Simulation summary

PBEsol on HSE06 geometries run on monoclinic HfO₂ (P2₁/c), complex formed by a N-for-O substitution and a Si-for-Hf substitution, charge +2, spin 1/2, on the O site with 3 Hf at a mean 2.08 Å, about C1 symmetry, nucleus: O with 3 Hf at 2.04 to 2.13 Å, 2.66 Å from the atom with the most spin finished: ¹⁷O isotropic hyperfine coupling constant = -2.95 MHz, anisotropic ¹⁷O hyperfine coupling constant b (A∥ = a + 2b) = -2.35 MHz, electric quadrupole interaction constant eQV_zz/h of O-17 = 0.82 MHz, spin-up minus spin-down electron count in the atom's Voronoi cell = 0.014 electrons
LAK on r2SCAN geometries run on amorphous oxide of In and Ga in the atomic ratio 1:5, O atom (bonded to 3 Ga; 2.65 Å from the defect) at an O vacancy holding two H (charge 0; as two H on metals; the missing O was bonded to 3 Ga; nearest metals Ga at 2.0 Å, Ga at 2.0 Å, Ga at 2.5 Å, Ga at 3.2 Å and Ga at 3.6 Å) (remark: such values missed their lab check; a learned potential made the glass) finished: NQCC C_Q for ¹⁷O = 5.25 MHz
ωB97M-V//ωB97X-D3(BJ) run on ionizing collision of an electron with a free GeH₂Br molecule producing GeH₂ + Br⁺ + 2e (remark: not checked against measurements) finished: thermochemical threshold Eth(0 K) = 14.04 eV
RPBE + Boltzmann transport run on AgInLi₂ (F4̄3m) (remark: the same calculation in r2SCAN missed its lab check) finished: phonon-limited electrical resistivity at 295 K = 9.73 μΩ·cm, phonon-limited electrical resistivity at 373 K = 12.5 μΩ·cm, phonon-limited electrical resistivity at 673 K = 23.0 μΩ·cm
r2SCAN+rVV10 run on one Cr atom on free-standing graphene with a four-atom hole (one C and its three neighbours), where it lands (remark: this method missed its lab check) finished: magnitude of z relative to the sheet midplane = 0.00 Å
transition-state theory with Eckart tunneling on ωB97M-V//ωB97X-D3(BJ) run on gas-phase abstraction Ti(N(CH3)2)3Cp + H → Ti(CH3NCH2)(N(CH3)2)2Cp + H2 (remark: not checked against measurements) finished: log10 of the ratio of reaction rate to collision rate at 100 °C in the high-pressure limit = -3.9, log10 of the ratio of reaction rate to collision rate at 200 °C in the high-pressure limit = -3.6, log10 of the ratio of reaction rate to collision rate at 300 °C in the high-pressure limit = -3.4, log10 of the ratio of reaction rate to collision rate at 400 °C in the high-pressure limit = -3.2
r2SCAN + a Boltzmann size-effect model run on NbRh3 (Pm-3m), averaged over orientations, single crystal with fully diffuse surfaces (remark: not checked against measurements; its bulk resistivity comes from a calculation that missed its lab check) finished: resistivity of a 5 nm wide square wire at 295 K = 27.5 μΩ·cm, resistivity of a 10 nm wide square wire at 295 K = 18.1 μΩ·cm, resistivity of a 20 nm wide square wire at 295 K = 13.2 μΩ·cm, resistivity of a 50 nm wide square wire at 295 K = 10.3 μΩ·cm
B2GP-PLYP-D3(BJ)//ωB97X-D3(BJ) run on gas-phase ion-pair formation e⁻ + Si(NMe2)2(OMe) → Si(NMe2)(OMe)⁺ + NMe2⁻ + e⁻ (remark: not checked against measurements) finished: thermochemical threshold Eth(0 K) = 9.36 eV
transition-state theory on optB88-vdW//r2SCAN+rVV10 run on Cl-covered α-cristobalite SiO₂(101) (Cl coverage 4.9 nm⁻²), reaction HfCl4 → HfCl3* + Cl* (opening one of the surface's Si-O bonds), 1.63 nm² periodic slab, gas held at 10 Pa (remark: r2SCAN+rVV10 missed its lab check on sticking probabilities) finished: Arrhenius Ea of the reaction from the adsorbed state at 250 °C = 2.42 eV, log10(k/s⁻¹) from the adsorbed state at 250 °C = -11.8, log10 of the rate constant of the reverse reaction in s⁻¹ at 250 °C = 7.1, log10 of the site-normalized forward reaction rate in s⁻¹ at 250 °C, treating the reaction as irreversible = -20.6
ωB97M-V//PBE0-D3(BJ) run on gas-phase reaction HfCl3(NH2) → HfCl3 + NH2 (remark: not checked against measurements) finished: bond dissociation enthalpy (BDE) at 298 K = 446.7 kJ/mol, ΔrG (298 K, 1 bar) = 405 kJ/mol, ΔrG (500 K, 1 bar) = 377 kJ/mol, ΔrG (700 K, 1 bar) = 349 kJ/mol
DFT (r2SCAN) run on interstitial C at the Σ27 35.4° asymmetric GB (1 4̄ 1)/(1̄1 4̄ 5) in fcc Cu, site ranked 10 of 65 by stability with a machine-learned interatomic potential (1 = most stable), 1.23 solute atoms/nm² finished: closest C-Cu approach = 1.90 Å, Bader-analysis charge state of the carbon solute (negative = electrons gained) = -1.00 e, V_Vor of solute C = 8.0 Å^3
HSE06-D3//r2SCAN+rVV10 run on HfBr₄ on Si(100)-(2×1) with each dimer atom capped by a single H, coverage 0.85 × 10¹⁴ cm⁻², molecular state (remark: not checked against measurements) finished: binding energy to the surface (negative if bound) = -0.77 eV